First-principles data

Ca₂ScZrBi₄ (P2/m)
functional: r²SCAN+rVV10
quadrupole coupling size (Zr): 6.38 MHz
highest NQR line (Zr): 1.70 MHz

Hf2InC MAX phase (P63/mmc)
functional: r2SCAN
quadrupole coupling size (In): 487 MHz
highest NQR line (In): 81.1 MHz
field gradient Vzz (C): 0.23 ×10²¹ V/m²
field gradient's asymmetry (C): 0.00

Sc₄Ir₂ZnGa (R3̄m)
functional: r2SCAN
quadrupole coupling size (Ga): 0.357 MHz
highest NQR line (Ga): 0.178 MHz

ThCr2Si2-type RbCo2Se2 (I4/mmm)
functional: r2SCAN
quadrupole coupling size (Co): 89.4 MHz
highest NQR line (Co): 18.8 MHz
field gradient Vzz (Se): -8.63 ×10²¹ V/m²
field gradient's asymmetry (Se): 0.91

K2B12F12·2H2O (P21/c)
functional: r2SCAN
quadrupole coupling size (O): 9.35 MHz
highest NQR line (O): 2.56 MHz

CaLaMnMoO₆ (Pc)
functional: r²SCAN+U
quadrupole coupling size (La): 60.3 MHz
highest NQR line (La): 12.9 MHz
field gradient Vzz (Mn): 3.28 ×10²¹ V/m²
field gradient's asymmetry (Mn): 0.36
quadrupole coupling size (Mn): 26.1 MHz
highest NQR line (Mn): 7.65 MHz

Rb₂OsBr₄F₂ (C2/m)
functional: r²SCAN+rVV10
quadrupole coupling size (Br): 281 MHz
highest NQR line (Br): 142 MHz
field gradient Vzz (F): 12.0 ×10²¹ V/m²
field gradient's asymmetry (F): 0.02

CrMnZn (Imm2)
functional: r2SCAN
quadrupole coupling size (Mn): 10.8 MHz
highest NQR line (Mn): 3.05 MHz
field gradient Vzz (Zn): -3.87 ×10²¹ V/m²
field gradient's asymmetry (Zn): 0.15
quadrupole coupling size (Zn): 11.4 MHz
highest NQR line (Zn): 3.41 MHz